Compound, System, Functional, Remark, "log₁₀(r(TiN(100))/r(SiO2)), T = 150 °C"
bare TiN(100) versus amorphous SiO2 with 4.1 OH per nm², "initial uptake of tricarbonyl(trimethylenemethane)ruthenium after the inhibitor aniline (100 Pa; a full layer wherever it stays), precursor at 10 Pa", transition-state theory on rev-vdW-DF2//r²SCAN+rVV10 (no better than guessing on published processes), "this method missed its lab check on sticking probabilities; first steps on ideal surfaces, not a film's selectivity; one patch of a glass that a learned potential made; the reference surface relaxed to a lower form; the slab has a lower form; this approach missed its lab check on selectivity; uptake on TiN(100) is rough", -53.3